| crystal | system | theory | remark | infrared intensity per cell for polarization perpendicular to the surface [km/mol] |
|---|---|---|---|---|
| α-cristobalite SiO2(101) slab bearing 4.9 single silanols (≡Si-OH) per square nanometer of surface | band of the C-C stretch of CH3 bonded to C (mixed with the skeletal bend at C bonded to three C and Hf; 2 modes per cell) at the reacting site after the step O-H* + Hf(MeCp)2Me(OMe) → O-Hf(MeCp)2Me* + MeOH, 1.6 nm² cell | r2SCAN+rVV10 | not checked against measurements; the product may have lower forms | 0.5 |